When the RuIr₂Co (100) surface (No. 139) (5.6 Å film) is calculated with DFT (PBEsol) (remark: doubtful: the cells may be in different spin or electronic states, so their differences needn't come from the stated change), the magnetic moment is 0.0 μB/atom.

When V_Mg[0] (next to 3 Ni and 5 Rh) in Mg₄Rh₃Ni (No. 166) (32-atom cell) is calculated with DFT (PBEsol), the density of states within about 0.4 eV of the Fermi level is 0.807 states/eV per atom.

When MgYAg (No. 189) is calculated with hybrid DFT (HSE06) (remark: doubtful: it includes the strain energy of another functional's geometry), the formation energy is -0.3 eV/atom.

We ran LMBJ on H substituting for O (site 2 of 8) in Sr3CaHf4O12 (Pm) (1 in 24) and found that its theoretical widest gap near the Fermi level is 5.878 eV and its theoretical gap between filled and empty levels is 0.000 eV.

When the Sc₄RhGa₃ (110) surface (No. 123) (4.7 Å film) is calculated with hybrid DFT (HSE06), the theoretical band gap is 0.0 eV.

We ran hybrid DFT (HSE06) on Pt₃Ni₂Al (No. 65) (remark: doubtful: it includes the strain energy of another functional's geometry) and found that its formation energy is -0.7 eV/atom.

When AuGaTe3 (P-1) is calculated with hybrid DFT (HSE06) (remark: doubtful: it includes the strain energy of another functional's geometry), the formation energy is -0.2 eV/atom.

We ran DFT (r2SCAN) on N_C (site 2 of 2) in Hf₅C₃Sn₂ (No. 12) (1 in 9) (remark: doubtful: two programs disagree under PBEsol) and found that its substitution energy is -1.3 eV.

We ran DFT-LDA on the Ti₄VPd₃ (110) surface (No. 123) (4.1 Å film) and found that its magnetic moment is 0.2 μB/atom.

We ran r2SCAN+D3(BJ)-ATM on NaReF₆ (No. 225) and found that its magnetic moment is 0.2 μB/atom.

We ran GAM on a neutral Si vacancy (site 1 of 3) in NbTi5Si6 (Immm) (24-atom cell, from the pure elements) (remark: doubtful: it includes the strain energy of another functional's geometry) and found that its formation energy is 4.3 eV.

We ran r2SCAN+rVV10 on HfTiSi₂O₈ (No. 71) and found that its theoretical band gap is 1.9 eV.

When the (101) surface of Ti3Ru2Pt (P4/mmm) (11.7 Å film) is calculated with DFT (r2SCAN), the density of states within about 0.2 eV of the Fermi level is 0.739 states/eV per atom.

When a (100)-oriented film of Ti₃PdAl₂ (about 10 Å thick ({110} on the underlying tetragonal axes), with In for the outermost Al) is calculated with DFT (PBEsol), the density of states within about 0.2 eV of the Fermi level is 1.036 states/eV per atom, the spin polarisation near the Fermi level is -5.65 % and the largest spin moment on one atom is 0.553 μB.

When Au₄Al (No. 65) is calculated with optB86b-vdW (remark: doubtful: it includes the strain energy of another functional's geometry), the formation energy is -0.2 eV/atom.

When the Pb₂CdS₃ (100) surface (No. 44) (6.3 Å film) is calculated with DFT (r2SCAN), the mean distance to the nearest neighbour is 2.714 Å, the distance between the film's outermost nuclei is 4.041 Å and the shortest distance between two atoms is 2.571 Å.